Formula & Space group & Case & Method & Result \\
\hline
rock-salt RbH & Fm-3m & (110) surface, 4.2 Å film & TPSS & ionization energy 3.38 eV \\
AlPb₁₁S₄Se₄Te₄ & P3m1 & - & LAK & largest local magnetic moment (spin contribution) 0.164 Bohr magnetons \\